- SnMgRb₂Te₄ (No. 121): r²SCAN+rVV10 quadrupole coupling size (Mg) 2.29 MHz, highest NQR line (Mg) 0.688 MHz, field gradient Vzz (Sn) -1.58 ×10²¹ V/m², field gradient's asymmetry (Sn) 0.00, field gradient Vzz (Te) 50.2 ×10²¹ V/m², field gradient's asymmetry (Te) 0.33
- Tl2F5 (C2/c): r2SCAN meta-GGA interband ε2 (0.5 eV) 2.4, interband ε2 (0.75 eV) 1.2, interband ε2 (1 eV) 0.94, interband ε2 (1.25 eV) 0.51, interband ε2 (1.5 eV) 0.26, interband ε2 (2 eV) 0.08
- Pb4(CO3)Cl6·H2O (P21/m): r²SCAN+rVV10 mean Bader charge (Pb) 1.42 e, mean Bader charge (H) 0.63 e, mean Bader charge (C) 2.33 e, mean Bader charge (O) -1.27 e, mean Bader charge (Cl) -0.70 e
- PtCr₃B₃ (No. 63): r2SCAN meta-GGA energy of formation -0.3 eV per atom